Calculated properties

the reaction CoCl* → Co* + Cl* on Co/Si-terminated CoSi(100) | r2SCAN+rVV10//rev-vdW-DF2 (remark: this method puts whole depositions too far uphill; the energy of spin polarization is rev-vdW-DF2's; the slab's lower magnetic state isn't used) | ΔE_rxn (species adsorbed separately): 0.90 eV
amorphous In-Ga-Zn oxide (In:Ga:Zn = 3:2:1), O atom (bonded to 2 In and 2 Zn; 3.45 Å from the defect) at an O vacancy (charge 0; the missing O was bonded to 2 In, 1 Ga and 1 Zn; nearest metals Zn at 1.7 Å, Ga at 1.7 Å, In at 2.6 Å, In at 3.0 Å and In at 3.7 Å) | HSE06 on r2SCAN geometries (remark: such values missed their lab check; a learned potential made the glass; the sign means little, as η is near 1) | ¹⁷O quadrupolar coupling constant C_Q: 1.88 MHz
a-Al2O3 (7.2 OH/nm²), reaction O-H* + Hf(NEtMe)4 → O-Hf(NEtMe)3* + HNEtMe (Hf(NEtMe)4 = tetrakis(ethylmethylamido)hafnium), at a gas pressure of 10 Pa, in a 2.22 nm² simulation cell | transition-state theory on HSE06-D3(BJ)//r2SCAN+rVV10 (remark: r2SCAN+rVV10 missed its lab check on sticking probabilities; an upper limit; includes a surface proton's move; no saddle was found; one patch of a glass that a learned potential made; the slab has a lower form; with estimated vibrations) | log10(r_net / s⁻¹) per site at 150 °C, competing reactions neglected: 4.1 | log10(r_net / s⁻¹) per site at 250 °C, competing reactions neglected: 4.1 | log10(r_net / s⁻¹) per site at 350 °C, competing reactions neglected: 4.0 | log10(r_net / s⁻¹) per site at 450 °C, competing reactions neglected: 4.0
c-boron nitride, B-site Zr (Zr_B), 1×10²⁰ cm⁻³ of defects in the +1 charge state, neglecting phonon-carrier scattering | r2SCAN + T-matrix and Boltzmann transport (remark: this method missed its lab check on dopants that give free carriers; the defect's scattering is probably a little low) | 300 K lattice thermal conductivity with phonon MFPs boundary-limited to 20 nm: 54.0 W/m-K | 300 K lattice thermal conductivity with phonon MFPs boundary-limited to 100 nm: 124 W/m-K | 300 K lattice thermal conductivity with phonon MFPs boundary-limited to 1000 nm: 195 W/m-K
gas-phase dissociative electron attachment e⁻ + tBuNHNH2 → (CH3)2CNHNH2⁻ (as loosely held pieces) + CH3, parent molecule: tert-butylhydrazine | r2SCAN-D4//ωB97X-D3(BJ) (remark: not checked against measurements) | 0 K thermochemical limit for the reaction: 1.67 eV
the reaction Al(CH3)Cl2* → AlCl2* + CH3* on Mo(110) | optB88-vdW//rev-vdW-DF2 (remark: the same calculation in rev-vdW-DF2 missed its lab check; no saddle, as the path falls straight to the products; a reactant or product has no intact minimum; further bonds break past the saddle) | apparent barrier along the proposed path, referenced to the gas-phase reactant: -1.78 eV
wurtzite GaN containing 41.7 at.% scandium relative to total cations, (0001) film, +1% epitaxial strain, one Ga28Sc20N48 SQS supercell | GGA-PBEsol (remark: not checked against measurements) | √(C33^D/ρ): 6.52 km/s
surface decomposition of SiF2I2* to SiF2I* + I* on the Si termination of NbSi2(10-12) | optB88-vdW//rev-vdW-DF2 (remark: the same calculation in rev-vdW-DF2 missed its lab check; the saddle is mainly another motion than the bond's breaking) | activation energy from the adsorbed reactant: 0.16 eV | transition-state energy relative to the gas-phase reactant: -0.44 eV
C (Fd-3m), Cl on C's site, charge -1, spin 1, about C2v symmetry, nucleus: Cl with 4 C at 1.73 to 2.08 Å, part of the defect, 2.08 Å from the atom with the most spin | HSE | eQV_zz/h for ³⁵Cl: -59.8 MHz | quadrupole asymmetry parameter: 0.03 | Voronoi atomic spin population ρ: 0.368 electrons | s-projected spin magnetization within the atom's PAW sphere: 0.057 electrons | net p-electron spin within the atom's projector augmented-wave sphere: 0.263 electrons | d-orbital spin population in the atom's PAW sphere: 0.039 electrons
the gas-phase dissociation CF2=C=CF2 → C3F3 + F, parent molecule: tetrafluoroallene | B2GP-PLYP-D3(BJ)//ωB97X-D3(BJ) (remark: not checked against measurements) | bond dissociation energy D_0: 5.04 eV
reaction NHNH* → 2 NH* on N-terminated ε-TaN(10-11) | optB88-vdW//rev-vdW-DF2 (remark: not checked against measurements) | ΔE_rxn (species adsorbed separately): -2.08 eV
cyclo[C(CH2CH3)(SiI3)CHCHCHCH] adsorbed on Ni-terminated δ-Ni2Si(100) (axes b < a < c) | r2SCAN+rVV10//rev-vdW-DF2 (remark: the same calculation in rev-vdW-DF2 missed its lab check) | adsorption energy E_ads (negative = bound): -2.33 eV | formation energy (gas-phase reference states: CH4, SiH4, HI, H2): 3.54 eV